At the HSE06 level, orthorhombic Pd6Sc3Lu2Y in Immm (uniaxially strained by +0.5% along [001]) shows a calculated E_g of 0.00 eV.

At the SG4 level, orthorhombic Pb4O2TeSe in Amm2 shows a calculated E_g of 0.31 eV.

Experimentally, unstrained Mo5Ge3 (I4/mcm) has a band gap of 0 eV (metallic, no gap). According to HSE06, tetragonal Mo5Ge3 in I4/mcm (uniaxial ε_[001] = +1.5%, ε_⊥ = 0) has a calculated E_g of 0.00 eV.

According to HSE06, orthorhombic Co2Ru2NbTi in Imm2 ((010)-plane biaxial strain: +2.25%) has a calculated E_g of 0.00 eV.

According to r²SCANh, orthorhombic Cd2MgSSe2 in Cmc21 has a calculated E_g of 2.60 eV.

According to HSE06+D3(BJ), TaSn4S6Se4 in P3m1 has a calculated E_g of 0.00 eV.

At the LDA level, Li10SiP2Se12 in P42mc (-1% uniaxial strain along [100]) shows a calculated E_g of 1.56 eV.

According to HSE06, tetragonal CdRhSr2N in P4/mmm (uniaxially strained by +2% along [001]) has a calculated E_g of 0.00 eV.